Computed values

Task: estimate the DFT (PBEsol) result for a neutral Ga-on-Al antisite defect (next to 1 N) in Al3Ga3NAs5 [Pm] (24-atom host supercell).
Answer: density of states within about 0.4 eV of the Fermi level 0.035 states/eV per atom

Q: What does DFT (r2SCAN) give for the (11-20) surface of NaRhS2 [P-3m1] (3.6 Å film)?
A: The surface energy is 0.86 J/m².

Q: What does optB88-vdW give for a substitutional In impurity at the Si site (5-fold site) in CuSrSi3 [I4mm] (substitution level 1/27)?
A: The density of states within about 0.4 eV of the Fermi level is 0.220 states/eV per atom.

Task: estimate the DFT (LDA) result for a neutral Cr-on-Ga antisite in CrGaAl2 [I4/mmm] (32-atom cell).
Answer: density of states within about 0.4 eV of the Fermi level 0.469 states/eV per atom, spin polarisation near the Fermi level 11.07 %, net spin moment of the cell 3.006 μB and largest spin moment on one atom 2.960 μB

Q: What does HSE06+D3(BJ) give for the neutral H interstitial in PtTiSe3Te [P3m1] (24-atom host supercell)?
A: The density of states within about 0.4 eV of the Fermi level is 0.290 states/eV per atom.

Q: What does BEEF-vdW give for Cs3TlCd2Ti2O8 [P-4]?
A: The volume is 21.1 Å³ per atom.

Task: estimate the DFT (LDA) result for Fr2AsOF5 (100) [I4mm] (9.5 Å thin film).
Answer: calculated band gap 3.19 eV

Q: What does DFT (r2SCAN) give for La3PAs2 [Immm]?
A: The volume is 29.1 Å³ per atom.

Task: estimate the r²SCAN+rVV10 result for a two-dimensional crystal of PbGeI4 [C2/m] (N = 2 layers) (remark: doubtful).
Answer: hole mass (harmonic mean over directions) 0.800 m_e

Task: estimate the DFT (LDA) result for a neutral vacancy on the B sublattice (next to 6 Ir) in Rh3Ir3Pu2B4 [P6/mmm] (24-atom host supercell).
Answer: density of states within about 0.4 eV of the Fermi level 1.152 states/eV per atom, spin polarisation near the Fermi level 73.91 %, net spin moment of the cell 20.52 μB and largest spin moment on one atom 4.788 μB

Task: estimate the DFT (r2SCAN) result for In5N3P2 [R3m].
Answer: density of states within about 0.4 eV of the Fermi level 0.075 states/eV per atom

Q: What does DFT (r2SCAN) give for a neutral vacancy on the Cd sublattice (site 1 of 2) in Cd2PbSe3 [C2/c] (36-atom host supercell)?
A: The mean outward shift of the defect site's first shell of neighbours is 0.140 Å and the largest shift of a host atom is 0.202 Å.

Task: estimate the hybrid DFT (HSE06) result for a neutral Ge-on-Si antisite in Sn3SiGe4 [Amm2] (32-atom cell).
Answer: density of states within about 0.4 eV of the Fermi level 0.045 states/eV per atom

Q: What does PET-OMat-S (machine-learned potential) give for Au substituting for Zn (site 2 of 2) in β-ZnP2 [P21/c] (1 in 16)?
A: The substitution energy is 0.71 eV.

Q: What does hybrid DFT (HSE06) give for the (110) surface of Cu2HgGeSe2Te2 [Fmm2] (14.9 Å film) (remark: doubtful)?
A: The electron affinity is 4.57 eV.

Q: What does HISS give for GaIn5P6 (100) [C2] (6.2 Å thin film) (remark: doubtful: it includes the strain energy of another functional's geometry)?
A: The surface energy is 0.84 J/m².

Task: estimate the r²SCAN+D3(BJ)-ATM result for the (110) surface of SrAg2Te2 [C2/c] (9.7 Å film).
Answer: surface energy 0.39 J/m²

Task: estimate the r²SCAN+D3(BJ) result for a neutral In vacancy in ZnInNO [Pca21] (32-atom cell, from the pure elements).
Answer: formation energy 6.19 eV

Q: What does DFT (PBEsol) give for a substitutional B impurity at the N site (site 3 of 3) in HfSc4N5 [Immm] (B doping level: 10%)?
A: The density of states within about 0.4 eV of the Fermi level is 0.220 states/eV per atom.

Q: What does RS-DDH give for a substitutional Ni impurity at the Cu site in CuYSrSeTe2 [Cmcm] (substitution level 1/6)?
A: The net spin moment of the cell is 1 μB and the largest spin moment on one atom is 0.923 μB.

Q: What does hybrid DFT (HSE06) give for the (11-20) surface of MgPb2Sn2S5 [R3m] (4.0 Å film)?
A: The electron affinity is 2.79 eV.

Task: estimate the B1WC result for a substitutional Se impurity at the S site (site 2 of 3) in As2S5 [C2/c] (substitution level 1/20).
Answer: calculated widest gap near the Fermi level 2.138 eV and calculated gap between filled and empty levels 2.138 eV
When undoped As2S5 (amorphous) is measured, the optical gap is 2.2 eV (optical absorption edge).

Q: What does DFT (PBEsol) give for NiPt3Fe4 [P4/mmm]?
A: The density of states within about 0.2 eV of the Fermi level is 0.699 states/eV per atom, the spin polarisation near the Fermi level is -43.32 %, the shear modulus (Hill average) is 108.8 GPa, the Young's modulus (Hill average) is 281.3 GPa, the elastic constant C11 is 431.8 GPa and the elastic constant C12 is 81.52 GPa.

Q: What does DFT (r2SCAN) give for the (001) surface of NbCrTe5 [P21/m] (20.1 Å film)?
A: The net magnetic moment is 0.42 μB per atom.